DFT results

Crystal, Space group, System, Method, Result
tetragonal Hf-Fe-Rh compound Hf₃FeRh₂, No. 123, -, PBEsol, volume 16.2 Å^3/atom
tetragonal V-Pd compound VPd₇, No. 139, +3% biaxial strain in the (110) plane, r2SCAN, εzz (z normal to the (110) plane) -2.166 %